First-principles data

Pt substituting for one Si atom at a depth of 3.1 Å in Si-terminated C54 TiSi2(111), c > b > a cell setting
functional: RPBE on rescaled rev-vdW-DF2 geometries
remark: the same calculation in rev-vdW-DF2 missed its lab check on pure metals; the clean surface is partly reconstructed
substitutional formation energy E_form (Pt supplied by solid platinum, Si removed to solid silicon): -0.03 eV
ΔE_seg (this site minus the equivalent site at 4.4 Å depth): -0.25 eV

single F-for-Pt substitution 4.0 Å under the terminating Si plane of PtSi(011), indexed with b < a < c, F off-site after relaxation
functional: BEEF-vdW on rescaled rev-vdW-DF2 geometries
remark: the same calculation in rev-vdW-DF2 missed its lab check on pure metals
substitution energy of F for Pt (F referenced to gas-phase HF minus ½ H2, Pt to solid Pt): 2.31 eV

niobium incorporated at one Si lattice site 4.5 Å beneath the CoSi2(111) surface (Si-terminated)
functional: RPBE on rescaled rev-vdW-DF2 geometries
remark: the same calculation in rev-vdW-DF2 missed its lab check on pure metals; the thin clean slab is slightly more stable with its upper planes slid
substitutional formation energy E_form (Nb supplied by solid niobium, Si removed to solid silicon): 0.45 eV
ΔE_seg (this site minus the equivalent site at 6.1 Å depth): 0.03 eV

Ge in place of one Al atom in the top plane of the Al(111) surface
functional: BEEF-vdW on rescaled rev-vdW-DF2 geometries
remark: the same calculation in rev-vdW-DF2 missed its lab check on pure metals
substitutional formation energy E_form (Ge supplied by solid germanium, Al removed to solid aluminum): 0.11 eV
ΔE_seg (this site minus the equivalent site at 4.7 Å depth): -0.40 eV

Ni in place of one Ru atom 0.2 Å below the Ru/Si-terminated CsCl-type RuSi(110) surface
functional: rev-vdW-DF2
remark: this method missed its lab check on pure metals
substitution energy relative to bulk Ru and ferromagnetic bulk Ni: 0.27 eV
ΔE_seg (this site minus the equivalent site at 4.2 Å depth): -0.73 eV

substitutional Al at a top-layer Si site of the Si-terminated NiSi2(111) surface
functional: RPBE on rescaled rev-vdW-DF2 geometries
remark: the same calculation in rev-vdW-DF2 missed its lab check on pure metals
substitutional formation energy E_form (Al supplied by solid aluminum, Si removed to solid silicon): -0.21 eV
ΔE_seg (this site minus the equivalent site at 4.6 Å depth): 0.53 eV

substitutional Cl at a top-layer Al site of the Al-terminated Al3Ti(110) surface, relaxed Cl position: off-site
functional: r²SCAN+rVV10 on rescaled rev-vdW-DF2 geometries
remark: the same calculation in rev-vdW-DF2 missed its lab check on pure metals
substitution energy of Cl for Al (Cl referenced to gas-phase HCl minus ½ H2, Al to solid Al): -0.44 eV
ΔE_seg (this site minus the equivalent site at 5.4 Å depth): -2.97 eV

aluminum incorporated substitutionally at one site in the highest atomic plane of the stepped rhodium (211) surface
functional: rev-vdW-DF2
remark: this method missed its lab check on pure metals
substitutional formation energy E_form (Al supplied by solid aluminum, Rh removed to solid rhodium): -2.30 eV
ΔE_seg (this site minus the equivalent site at 4.5 Å depth): -0.65 eV